Calculated properties

| crystal | space group | case | functional | result | observed |
|---|---|---|---|---|---|
| 15R-carborundum | - | shear strain of +2.25% between the [0001] and [11-20] directions | GFN1-xTB (tight binding) | computed smallest valence-to-conduction band gap at the same k-point 3.130 eV | unstrained SiC (3C, F-43m): smallest direct gap 6.0 eV (298 K) |
| rhombohedral Hg3Mg3BeSe7 | R3m | in the unit cell of BeMg3Hg3S7 | PBEsol+D3(BJ) | effective mass of electrons 0.09 m_0 | - |
| monoclinic SnSiO4 | P21/c | at p = 4 GPa | rigid-ion Morse (force field) | average volume per atom 9.9 Å³ per atom | - |
| RuCoGa2 | P4/mmm | - | DFT-LDA | average volume per atom 12.2 Å³ per atom | - |